Simulation summary

Compound  Space group  Case  Functional  Remark  Result
rhombohedral MgSiF<sub>6</sub>  R-3  -  r2SCAN meta-GGA  -  volume 11 Å³/atom
monoclinic LuY<sub>15</sub>O<sub>24</sub>  C2  for T = 600 K  r2SCAN meta-GGA  -  frequency at which the normalised accumulated lattice thermal conductivity for 100 nm crystallites reaches 50% 69 cm^-1; frequency at which the normalised accumulated lattice thermal conductivity for 100 nm crystallites reaches 90% 172 cm^-1
D019 Mn<sub>3</sub>Sn  -  -  r2SCAN meta-GGA  -  average on-site IFC (Mn) 91 N/m; average on-site IFC (Sn) 124 N/m
Pb4ZrTi3O12  I4mm  -  r2SCAN meta-GGA  -  single-crystal elastic constant C11 231 GPa; single-crystal elastic constant C12 93.8 GPa; single-crystal elastic constant C13 73.4 GPa; single-crystal elastic constant C33 54.6 GPa; single-crystal elastic constant C44 45.4 GPa; single-crystal elastic constant C66 94.1 GPa
wurtz-stannite AgCd<sub>2</sub>GaSe<sub>4</sub>  -  hole-type charge carriers  r2SCAN + spin-orbit coupling  The undoped crystal's own electrons and holes change the coefficient by 10 μV/K or more up to 10¹⁸ per cm³ at 900 K, and the second set's often at heavier doping and lower temperature too. Those values hang on the gap, and on giving electrons and holes the same relaxation time. r2SCAN usually makes a gap too narrow. HSE06 gives these bands a gap of 1.46 eV  Seebeck coefficient (1e+18 cm⁻³ doping, 900 K) 612 μV K⁻¹; Seebeck coefficient (1e+19 cm⁻³ doping, 900 K) 475 μV K⁻¹; Seebeck coefficient (1e+20 cm⁻³ doping, 900 K) 284 μV K⁻¹; Seebeck coefficient (1e+21 cm⁻³ doping, 900 K) 124 μV K⁻¹
tetragonal Sr<sub>6</sub>N<sub>2</sub>Te<sub>3</sub>  I4/mmm  -  r2SCAN+rVV10  -  formation energy per atom -1.5 eV per atom
orthorhombic AgInSeS  I2<sub>1</sub>2<sub>1</sub>2<sub>1</sub>  -  r2SCAN+rVV10  -  phonon free energy F<sub>ph</sub>(50 K) 26 meV per atom; phonon free energy F<sub>ph</sub>(100 K) 18 meV per atom; phonon free energy F<sub>ph</sub>(200 K) -8 meV per atom; phonon free energy F<sub>ph</sub>(298 K) -46 meV per atom; phonon free energy F<sub>ph</sub>(600 K) -205 meV per atom; phonon free energy F<sub>ph</sub>(1000 K) -475 meV per atom
monoclinic Ba<sub>2</sub>CaSnTe<sub>4</sub>  P2/m  -  r2SCAN + spin-orbit coupling  -  ratio of electrical conductivity to relaxation time at 900 K without doping 0.00039 ×10¹⁸ per Ω m s